Calculations on BaMgAu4Ga2 (R-3m) with DFT (r2SCAN) yield an absorptive part of the interband relative permittivity at 3 eV of 8.9 and an absorptive part of the interband relative permittivity at 5 eV of 4.2. With DFT (r2SCAN), we obtain for MgPd4Au3 (I4/mmm) an absorptive part of the interband relative permittivity at 0.5 eV of 88, an absorptive part of the interband relative permittivity at 0.75 eV of 62, an absorptive part of the interband relative permittivity at 1 eV of 34, an absorptive part of the interband relative permittivity at 1.25 eV of 25, an absorptive part of the interband relative permittivity at 1.5 eV of 20 and an absorptive part of the interband relative permittivity at 2 eV of 16. With DFT (r2SCAN), we obtain for Ni12Pd2Si7 (P-6) an absorptive part of the interband relative permittivity at 3 eV of 9.7 and an absorptive part of the interband relative permittivity at 5 eV of 9.0. With DFT (r2SCAN), we obtain for LiRhZnSn (F-43m) an absorptive part of the interband relative permittivity at 0.5 eV of 33, an absorptive part of the interband relative permittivity at 0.75 eV of 16, an absorptive part of the interband relative permittivity at 1 eV of 6.3, an absorptive part of the interband relative permittivity at 1.25 eV of 3.7, an absorptive part of the interband relative permittivity at 1.5 eV of 2.5 and an absorptive part of the interband relative permittivity at 2 eV of 6.7. Calculations on Au5Zn (P4/mmm) with DFT (r2SCAN) yield an absorptive part of the interband relative permittivity at 0.5 eV of 65, an absorptive part of the interband relative permittivity at 0.75 eV of 40, an absorptive part of the interband relative permittivity at 1 eV of 21, an absorptive part of the interband relative permittivity at 1.25 eV of 8.9, an absorptive part of the interband relative permittivity at 1.5 eV of 5.0 and an absorptive part of the interband relative permittivity at 2 eV of 2.1. With DFT (r2SCAN), we obtain for Pd15CuZn4 (P4/mmm) an absorptive part of the interband relative permittivity at 0.5 eV of 99, an absorptive part of the interband relative permittivity at 0.75 eV of 53, an absorptive part of the interband relative permittivity at 1 eV of 26, an absorptive part of the interband relative permittivity at 1.25 eV of 21, an absorptive part of the interband relative permittivity at 1.5 eV of 19 and an absorptive part of the interband relative permittivity at 2 eV of 17. Calculations on Ba2Au6ZnBi (C2/m) with DFT (r2SCAN) yield an absorptive part of the interband relative permittivity at 0.5 eV of 59, an absorptive part of the interband relative permittivity at 0.75 eV of 37, an absorptive part of the interband relative permittivity at 1 eV of 28, an absorptive part of the interband relative permittivity at 1.25 eV of 31, an absorptive part of the interband relative permittivity at 1.5 eV of 28 and an absorptive part of the interband relative permittivity at 2 eV of 14. With DFT (r2SCAN), we obtain for CuAg5Ga4 (C2/m) an absorptive part of the interband relative permittivity at 3 eV of 7.0 and an absorptive part of the interband relative permittivity at 5 eV of 4.3. Calculations on Hf2Rh5GaB2 (P4/mbm) with DFT (r2SCAN) yield an absorptive part of the interband relative permittivity at 0.5 eV of 28, an absorptive part of the interband relative permittivity at 0.75 eV of 23, an absorptive part of the interband relative permittivity at 1 eV of 21, an absorptive part of the interband relative permittivity at 1.25 eV of 19, an absorptive part of the interband relative permittivity at 1.5 eV of 22 and an absorptive part of the interband relative permittivity at 2 eV of 19. With DFT (r2SCAN), we obtain for Zr2Se2S (C2/m) an absorptive part of the interband relative permittivity at 3 eV of 4.8 and an absorptive part of the interband relative permittivity at 5 eV of 8.3. Calculations on Ni2PdGa2 (P4/mbm) with DFT (r2SCAN) yield an absorptive part of the interband relative permittivity at 3 eV of 10 and an absorptive part of the interband relative permittivity at 5 eV of 9.1. Calculations on YPd2In (P63/mmc) with DFT (r2SCAN) yield an absorptive part of the interband relative permittivity at 3 eV of 8.8 and an absorptive part of the interband relative permittivity at 5 eV of 7.1. Calculations on Sc2Co3Ir (R-3m) with DFT (r2SCAN) yield an absorptive part of the interband relative permittivity at 0.5 eV of 52, an absorptive part of the interband relative permittivity at 0.75 eV of 54, an absorptive part of the interband relative permittivity at 1 eV of 53, an absorptive part of the interband relative permittivity at 1.25 eV of 40, an absorptive part of the interband relative permittivity at 1.5 eV of 34 and an absorptive part of the interband relative permittivity at 2 eV of 24. Calculations on Hf2Au8Al (Immm) with DFT (r2SCAN) yield an absorptive part of the interband relative permittivity at 3 eV of 13 and an absorptive part of the interband relative permittivity at 5 eV of 8.8. With DFT (r2SCAN), we obtain for YNiGa6 (P4/mmm) an absorptive part of the interband relative permittivity at 0.5 eV of 71, an absorptive part of the interband relative permittivity at 0.75 eV of 51, an absorptive part of the interband relative permittivity at 1 eV of 35, an absorptive part of the interband relative permittivity at 1.25 eV of 32, an absorptive part of the interband relative permittivity at 1.5 eV of 31 and an absorptive part of the interband relative permittivity at 2 eV of 26. With DFT (r2SCAN), we obtain for Zr5In4Ga (P4/mmm) an absorptive part of the interband relative permittivity at 0.5 eV of 53, an absorptive part of the interband relative permittivity at 0.75 eV of 18, an absorptive part of the interband relative permittivity at 1 eV of 16, an absorptive part of the interband relative permittivity at 1.25 eV of 24, an absorptive part of the interband relative permittivity at 1.5 eV of 20 and an absorptive part of the interband relative permittivity at 2 eV of 17. With DFT (r2SCAN), we obtain for Y3Ag4SnS8 (R-3m) an absorptive part of the interband relative permittivity at 0.5 eV of 0.00, an absorptive part of the interband relative permittivity at 0.75 eV of 0.08, an absorptive part of the interband relative permittivity at 1 eV of 0.67, an absorptive part of the interband relative permittivity at 1.25 eV of 1.0, an absorptive part of the interband relative permittivity at 1.5 eV of 1.2 and an absorptive part of the interband relative permittivity at 2 eV of 3.9. With r2SCAN+rVV10, we obtain for AuGeBi (C2) an absorptive part of the interband relative permittivity at 3 eV of 18 and an absorptive part of the interband relative permittivity at 5 eV of 6.6. With DFT (r2SCAN), we obtain for CaRh2In3 (Cmcm) an absorptive part of the interband relative permittivity at 3 eV of 9.0 and an absorptive part of the interband relative permittivity at 5 eV of 7.0. With DFT (r2SCAN), we obtain for InHfS2 (R3m) an absorptive part of the interband relative permittivity at 3 eV of 12 and an absorptive part of the interband relative permittivity at 5 eV of 5.8. Calculations on rock-salt ScAs with DFT (r2SCAN) yield an absorptive part of the interband relative permittivity at 0.5 eV of 3.4, an absorptive part of the interband relative permittivity at 0.75 eV of 0.61, an absorptive part of the interband relative permittivity at 1 eV of 3.6, an absorptive part of the interband relative permittivity at 1.25 eV of 15, an absorptive part of the interband relative permittivity at 1.5 eV of 16 and an absorptive part of the interband relative permittivity at 2 eV of 14. With DFT (r2SCAN), we obtain for ScAu5 (C2/m) an absorptive part of the interband relative permittivity at 0.5 eV of 69, an absorptive part of the interband relative permittivity at 0.75 eV of 54, an absorptive part of the interband relative permittivity at 1 eV of 38, an absorptive part of the interband relative permittivity at 1.25 eV of 23, an absorptive part of the interband relative permittivity at 1.5 eV of 16 and an absorptive part of the interband relative permittivity at 2 eV of 13. Calculations on BaMg2Ga6 (Immm) with DFT (r2SCAN) yield an absorptive part of the interband relative permittivity at 3 eV of 18 and an absorptive part of the interband relative permittivity at 5 eV of 4.9. Calculations on Ba2PdPt3Al4 (P-4m2) with DFT (r2SCAN) yield an absorptive part of the interband relative permittivity at 0.5 eV of 72, an absorptive part of the interband relative permittivity at 0.75 eV of 41, an absorptive part of the interband relative permittivity at 1 eV of 37, an absorptive part of the interband relative permittivity at 1.25 eV of 29, an absorptive part of the interband relative permittivity at 1.5 eV of 21 and an absorptive part of the interband relative permittivity at 2 eV of 12. With DFT (r2SCAN), we obtain for ScZrS3 (P-6c2) an absorptive part of the interband relative permittivity at 3 eV of 4.8 and an absorptive part of the interband relative permittivity at 5 eV of 6.5. Calculations on 9R Na (R-3m) with DFT (r2SCAN) yield an absorptive part of the interband relative permittivity at 0.5 eV of 0.08, an absorptive part of the interband relative permittivity at 0.75 eV of 0.19, an absorptive part of the interband relative permittivity at 1 eV of 0.22, an absorptive part of the interband relative permittivity at 1.25 eV of 0.18, an absorptive part of the interband relative permittivity at 1.5 eV of 0.13 and an absorptive part of the interband relative permittivity at 2 eV of 0.10. Calculations on Ba2PtGa (P2_1/m) with DFT (r2SCAN) yield an absorptive part of the interband relative permittivity at 3 eV of 6.1 and an absorptive part of the interband relative permittivity at 5 eV of 4.9. With DFT (r2SCAN), we obtain for Ca2AgAu2 (Immm) an absorptive part of the interband relative permittivity at 0.5 eV of 68, an absorptive part of the interband relative permittivity at 0.75 eV of 34, an absorptive part of the interband relative permittivity at 1 eV of 17, an absorptive part of the interband relative permittivity at 1.25 eV of 16, an absorptive part of the interband relative permittivity at 1.5 eV of 16 and an absorptive part of the interband relative permittivity at 2 eV of 7.4. Calculations on Ti2Pt2Cu2ZnAl (P-4m2) with DFT (r2SCAN) yield an absorptive part of the interband relative permittivity at 0.5 eV of 9.3, an absorptive part of the interband relative permittivity at 0.75 eV of 4.1, an absorptive part of the interband relative permittivity at 1 eV of 25, an absorptive part of the interband relative permittivity at 1.25 eV of 44, an absorptive part of the interband relative permittivity at 1.5 eV of 30 and an absorptive part of the interband relative permittivity at 2 eV of 20. Calculations on La3BC2Br2 (Pnma) with DFT (r2SCAN) yield an absorptive part of the interband relative permittivity at 0.5 eV of 32, an absorptive part of the interband relative permittivity at 0.75 eV of 28, an absorptive part of the interband relative permittivity at 1 eV of 10, an absorptive part of the interband relative permittivity at 1.25 eV of 5.1, an absorptive part of the interband relative permittivity at 1.5 eV of 3.8 and an absorptive part of the interband relative permittivity at 2 eV of 3.1. Calculations on CoPt2Te6 (C2/m) with r2SCAN+rVV10 yield an absorptive part of the interband relative permittivity at 0.5 eV of 21, an absorptive part of the interband relative permittivity at 0.75 eV of 14, an absorptive part of the interband relative permittivity at 1 eV of 18, an absorptive part of the interband relative permittivity at 1.25 eV of 20, an absorptive part of the interband relative permittivity at 1.5 eV of 16 and an absorptive part of the interband relative permittivity at 2 eV of 19. Calculations on Ti4SiN2S (P-6m2) with DFT (r2SCAN) yield an absorptive part of the interband relative permittivity at 3 eV of 11 and an absorptive part of the interband relative permittivity at 5 eV of 9.0.